1. ZrTeSe4 in P2/m, #10, Hf_Zr center, 1 of 4 replaced: rev-vdW-DF2 median of the energy distribution of optical transitions 2.311 eV